First-principles data

With PBE, we obtain for the (100) facet of β-AlGaO3 (11.8 Å thick film) an avg. NN distance rNN of 1.862 Å, a vertical distance between the film's topmost and bottommost nuclei of 9.951 Å and a shortest nearest-neighbor distance of 1.821 Å.
Calculations on the (001) surface of rock-salt ZrN (space group Fm-3m) (6.9 Å film) with revPBE (remark: doubtful: it includes the strain energy of another functional's geometry) yield a surface formation energy of 1.17 J/m2.
With r2SCAN, we obtain for neutral interstitial O (O(i)) in hexagonal zinc metatitanate (40 atoms/cell) a greatest distance moved by any host atom of 0.618 Å.
With PBEsol, we obtain for the (11-20) facet of AlInMgO4 (space group #160) (6.6 Å thick film) an electron affinity χ of 4.00 eV.
With MACE-MPA-0 (machine-learned potential), we obtain for the (001) facet of rock-salt tin monoarsenide (space group #225) (14.3 Å thick film) a surface formation energy of 0.35 J/m2.
Calculations on CdMgZn2Se4 (space group P-42m) with r2SCAN+D3(BJ) (remark: doubtful: it includes the strain energy of another functional's geometry) yield an excess enthalpy over a mechanical mixture of P-43m CdZn3Se4 and P-43m CdMg3Se4 of 6.763 meV atom⁻¹.
Calculations on In3Al2ScN6 (space group #8) with PBEsol yield a density of 5.425 g/cm^3, an avg. NN distance rNN of 1.980 Å, a length of lattice vector a of 5.828 Å, a b of 10.12 Å, a unit-cell edge length c of 5.810 Å and a conventional unit cell angle β of 109.5 degrees.
Calculations on SiGe (space group #1) with PBEsol yield a length of lattice vector a of 3.932 Å, a b of 6.803 Å and a unit-cell edge length c of 10.39 Å.